Task: estimate the r²SCAN+U result for titanium oxydifluoride (Amm2, orthorhombic).
Answer: total magnetic moment per atom 0.0 Bohr magnetons per atom

Task: estimate the r²SCAN+rVV10 result for NbSiCl8 (P-1).
Answer: total magnetic moment per atom 0.0 Bohr magnetons per atom

Q: What does DFT (PBE) give for GaCaGeH (P3m1, trigonal)?
A: The total magnetic moment per atom is 0.0 Bohr magnetons per atom.

Task: estimate the r2SCAN meta-GGA result for AgBAs$_2$S$_5$ (P2, monoclinic).
Answer: total magnetic moment per atom 0.0 Bohr magnetons per atom

Q: What does r²SCAN+rVV10 give for HgRb$_2$I$_4$ (P2$_1$, monoclinic)?
A: The total magnetic moment per atom is 0.0 Bohr magnetons per atom.

Task: estimate the r2SCAN meta-GGA result for Cs2Tl2Al3F13 (P4/mmm).
Answer: total magnetic moment per atom 0.0 Bohr magnetons per atom

Task: estimate the r²SCAN+D4 result for tellurium chloride pentafluoride (Cmcm, orthorhombic).
Answer: total magnetic moment per atom 0.0 Bohr magnetons per atom

Q: What does r²SCAN+rVV10 give for potassium trifluoroberyllate (Pbcm, orthorhombic)?
A: The total magnetic moment per atom is 0.0 Bohr magnetons per atom.

Task: estimate the DFT (PBE) result for SbSI (Pnma).
Answer: total magnetic moment per atom 0.0 Bohr magnetons per atom

Q: What does optB86b-vdW give for H3Br3O2 (P1)?
A: The total magnetic moment per atom is 0.0 Bohr magnetons per atom.

Task: estimate the DFT (PBE) result for InCsTe$_2$ (I4/mcm, tetragonal).
Answer: total magnetic moment per atom 0.0 Bohr magnetons per atom

Q: What does DFT (PBE) give for Sn$_2$CuSr (Cmcm, orthorhombic)?
A: The total magnetic moment per atom is 0.0 Bohr magnetons per atom.

Q: What does r2SCAN meta-GGA give for NaScSe2 (P21/m)?
A: The total magnetic moment per atom is 0.0 Bohr magnetons per atom.

Q: What does r2SCAN meta-GGA give for CrFeAl2 (Fm-3m)?
A: The total magnetic moment per atom is 0.8 Bohr magnetons per atom.

Task: estimate the r²SCAN+rVV10 result for TaI$_3$Br (Pm, monoclinic).
Answer: total magnetic moment per atom 0.0 Bohr magnetons per atom

Task: estimate the r2SCAN meta-GGA result for RaBaZr2O6 (Fm-3m).
Answer: total magnetic moment per atom 0.0 Bohr magnetons per atom

Q: What does HSE06 hybrid DFT give for BiAgTeSe (R3m, rhombohedral)?
A: The total magnetic moment per atom is 0.0 Bohr magnetons per atom.

Task: estimate the r2SCAN meta-GGA result for Zr$_4$CeN$_5$ (R$\bar{3}$m, rhombohedral).
Answer: total magnetic moment per atom 0.0 Bohr magnetons per atom

Q: What does r2SCAN meta-GGA give for Sc6Ir2Al (Immm)?
A: The total magnetic moment per atom is 0.0 Bohr magnetons per atom.

Q: What does r²SCAN+rVV10 give for GePN$_3$ (P2$_1$, monoclinic)?
A: The total magnetic moment per atom is 0.0 Bohr magnetons per atom.

Q: What does DFT (PBE) give for Sm2ZrN3 (C2/m) (remark: 4f moments left out)?
A: The total magnetic moment per atom is 0.0 Bohr magnetons per atom.

Task: estimate the DFT (PBE) result for YTiSeS (P63mc).
Answer: total magnetic moment per atom 0.0 Bohr magnetons per atom

Task: estimate the DFT (PBEsol) result for palladium hydride (Fm$\bar{3}$m, cubic).
Answer: total magnetic moment per atom 0.0 Bohr magnetons per atom

Task: estimate the r2SCAN meta-GGA result for Cs2Na4Te3 (I4/mmm).
Answer: total magnetic moment per atom 0.0 Bohr magnetons per atom

Q: What does r²SCAN+D4 give for NbI$_3$F$_2$ (P2$_1$/m, monoclinic)?
A: The total magnetic moment per atom is 0.0 Bohr magnetons per atom.

Q: What does r²SCAN+rVV10 give for CrYLaN$_4$ (P2$_1$, monoclinic)?
A: The total magnetic moment per atom is 0.0 Bohr magnetons per atom.

Q: What does r2SCAN meta-GGA give for Tm2SeS2 (P1) (remark: 4f moments left out)?
A: The total magnetic moment per atom is 0.0 Bohr magnetons per atom.

Q: What does r²SCAN+rVV10 give for CuCs$_2$SbSe$_4$ (Fddd, orthorhombic)?
A: The total magnetic moment per atom is 0.0 Bohr magnetons per atom.

Task: estimate the r2SCAN meta-GGA result for NbRhSr$_2$O$_6$ (P2$_1$/c, monoclinic).
Answer: total magnetic moment per atom 0.0 Bohr magnetons per atom

Q: What does PBE+U give for Ni2PtO4 (Cmmm)?
A: The total magnetic moment per atom is 0.0 Bohr magnetons per atom.

Q: What does DFT (PBE) give for Cu$_4$Ti$_3$ (I4/mmm, tetragonal)?
A: The total magnetic moment per atom is 0.0 Bohr magnetons per atom.

Q: What does r2SCAN meta-GGA give for MoPtO$_4$ (C2/c, monoclinic)?
A: The total magnetic moment per atom is 0.0 Bohr magnetons per atom.